Computed values

Compound; Method; Shortest distance across [Å]; Interface dipole [eV]
orthorhombic BaTiO3(010)/brownmillerite Ba2In2O5(100) interface; r2SCAN+rVV10; 2.00; -1.02